PBEsol gives 1T-TaS2 (space group P-3m1) an electronic density of states near the Fermi level (within about 0.2 eV) of 0.468 states/eV per atom and a Fermi velocity averaged over the Fermi surface of 5.579 10⁵ m/s.